First-principles data

r²SCAN on r²SCAN+rVV10 geometries gives a surface N atom (bonded to 5 Ti, and to C of the adsorbate; 0.3 Å above the adsorbate-free surface's top heavy atom) beside intact adsorbed CF3COOH on bare TiN(100) (coverage 0.86 per nm²) (remark: at best metastable, as a reacted form is lower) a ground-state partial charge on N from Bader analysis of -1.57 e and a N Bader charge (core-hole state, incl. hole charge) of -1.34 e. r²SCAN on r²SCAN+rVV10 geometries predicts that a surface N atom (bonded to H and Si, and to Hf of the adsorbate; donating an H bond to N; level with the adsorbate-free surface's top heavy atom) beside the adsorbed product of the step N-Hf(C5H5)(NMe2)2* + NH3 → N-Hf(C5H5)(NH2)(NMe2)* + HNMe2 (earlier: HfCp(NMe2)3 binds at N-H and loses NMe2 as HNMe2) on (0001) surface of β-Si3N4 with NH2 and NH coverages of 6.0 and 6.0 nm⁻² (coverage 0.67 per nm²) (remark: the product may have lower forms) has a ground-state partial charge on N from Bader analysis of -1.82 e and a N Bader charge (core-hole state, incl. hole charge) of -1.49 e. r2SCAN gives an N atom (bonded to 5 Ti at 2.08 to 2.17 Å and 1 Al at 2.28 Å; bonded to the added Al; 2.1 Å into the electrode from the electrode's outer plane) at Al on Ti's site (in the electrode's outer plane) in a stack of MIM structure with a monoclinic HfO2(010) dielectric, TiN(001) electrodes and 3.7 × 10¹⁴ cm⁻² of excess O (remark: one small model of the interface) a Bader partial charge q of nitrogen (ground state) of -1.84 e. r²SCAN on r²SCAN+rVV10 geometries gives a surface N atom (bonded to 4 Ga; 0.9 Å below the surface's top heavy atom; one of 6 alike) of clean GaN(10-10) a ground-state partial charge on N from Bader analysis of -1.58 e and a N Bader charge (core-hole state, incl. hole charge) of -1.33 e. r²SCAN on r²SCAN+rVV10 geometries predicts that an N atom (bonded to 2 Si and 2 Ti of the surface) of adsorbed atomic N on pristine C54 TiSi2(001) (coverage 0.64 per nm²) (remark: the thin slab distorts; the surface is metastable, as it has a lower form) has a ground-state partial charge on N from Bader analysis of -2.12 e, a N Bader charge (core-hole state, incl. hole charge) of -1.68 e and a change in adsorbate Bader electron population from the ground state to the core-hole state (overestimates electron transfer) of 0.56. r²SCAN on r²SCAN+rVV10 geometries gives an N atom (bonded to 2 C and Hf, and to Rh of the surface; one of 3 alike) of intact adsorbed HfCp(NMe2)3 on clean Rh(111) (coverage 1.01 per nm²) a ground-state partial charge on N from Bader analysis of -1.18 e, a N Bader charge (core-hole state, incl. hole charge) of -1.17 e and a change in adsorbate Bader electron population from the ground state to the core-hole state (overestimates electron transfer) of 0.68. r²SCAN on r²SCAN+rVV10 geometries predicts that an N atom (in FN; bonded to F, and to 2 Si of the surface) of reacted NF3 (split into FN (on Si) and 2 × F (on Si)) on hydrogen-passivated Si(100)-2×1 surface with a single H on every dimer atom (coverage 0.85 per nm²) (remark: other products may be lower; less sure, as electrons probably drifted into a level that the hole pulls down) has a N Bader charge (core-hole state, incl. hole charge) of -1.01 e and a change in adsorbate Bader electron population from the ground state to the core-hole state (overestimates electron transfer) of 0.55. r²SCAN on r²SCAN+rVV10 geometries predicts that an N atom (in N2; bonded to N, and to 3 Mo of the surface; one of 2 alike) of reacted N2O (split into N2 (on Mo) and O (on Mo)) on clean Mo(110) (coverage 0.89 per nm²) (remark: other products may be lower) has a ground-state partial charge on N from Bader analysis of -0.70 e, a N Bader charge (core-hole state, incl. hole charge) of -0.85 e, a change in adsorbate Bader electron population from the ground state to the core-hole state (overestimates electron transfer) of 0.96 and a difference between the highest and lowest initial-state N 1s shifts of like atoms of 0.13 eV. r²SCAN on r²SCAN+rVV10 geometries predicts that an N atom (bonded to 3 Si, and to Si of the surface) of intact adsorbed trisilylamine on clean NiSi(010) (Pnma setting, b the shortest axis) (coverage 0.89 per nm²) (remark: the thin slab distorts; the surface is metastable, as it has a lower form; partly dissociated, with a bond stretched by over 18%; at best metastable, as a reacted form is lower) has a ground-state partial charge on N from Bader analysis of -2.35 e, a N Bader charge (core-hole state, incl. hole charge) of -1.81 e and a change in adsorbate Bader electron population from the ground state to the core-hole state (overestimates electron transfer) of 0.68. r²SCAN on r²SCAN+rVV10 geometries gives an N atom (in C10H31N5Ta; bonded to 2 C and Ta; one of 3 alike) of reacted Ta(NMe2)5 (turned into C10H31N5Ta (with H from the slab, on Ga and O)) on amorphous InGaZnO4 with 6.9 OH per nm² (coverage 0.86 per nm²) (remark: one small patch, and a learned potential made the glass; the surface is metastable, as it has a lower form; other products may be lower) a ground-state partial charge on N from Bader analysis of -1.27 e, a N Bader charge (core-hole state, incl. hole charge) of -1.19 e, a change in adsorbate Bader electron population from the ground state to the core-hole state (overestimates electron transfer) of 0.16 and a difference between the highest and lowest initial-state N 1s shifts of like atoms of 0.19 eV. r2SCAN predicts that a nitrogen atom occupying an oxygen lattice site complexed with a hydrogen interstitial defect in cubic yttria (Ia-3) (charge 0, atom: N with 1 H at 1.03 Å, 4 Y at 2.31 to 2.39 Å and 1 O at 2.96 Å, part of the defect) has a ground-state q_Bader(N) of -1.73 e. r2SCAN predicts that a hydrogen interstitial defect complexed with a hydrogen interstitial defect in sinoite (disilicon dinitride oxide) (charge 0, atom: N with 3 Si at 1.71 to 1.72 Å, 4.5 Å from the defect) has a ground-state q_Bader(N) of -2.31 e and a defect-induced change in the Bader charge on nitrogen of 0.00 e. r2SCAN predicts that interstitial N in CuAl2 (I4/mcm) (θ phase structure, 96-site supercell) has a Bader charge on N of -2.41 e, a shortest N-Al interatomic distance of 1.89 Å, a number of nearest neighbors of the N atom of 4, a defect relaxation volume of 6.1 Å³, a lowest principal component of the defect's elastic dipole of 0.7 eV and a middle eigenvalue of the elastic dipole P_ij of 6.4 eV. r²SCAN on r²SCAN+rVV10 geometries predicts that an N atom (in N2, which has no bond to the surface; bonded to N; one of 2 alike) of reacted N2O (split into N2 (with no bond to the surface) and O (on Ge)) on clean Ge(100)-p(2×2) with buckled dimers (coverage 0.78 per nm²) (remark: other products may be lower) has a ground-state partial charge on N from Bader analysis of -0.28 e. r²SCAN on r²SCAN+rVV10 geometries gives an N atom (bonded to 3 Si, and to Cu of the surface) of intact adsorbed trisilylamine on clean Cu(111) (coverage 1.14 per nm²) a ground-state partial charge on N from Bader analysis of -2.26 e, a N Bader charge (core-hole state, incl. hole charge) of -1.75 e and a change in adsorbate Bader electron population from the ground state to the core-hole state (overestimates electron transfer) of 0.75. r²SCAN on r²SCAN+rVV10 geometries predicts that an N atom (bonded to H and 2 C) of gaseous diethylamine (HNEt2) (isolated molecule) has a ground-state partial charge on N from Bader analysis of -1.15 e and a N Bader charge (core-hole state, incl. hole charge) of -1.17 e.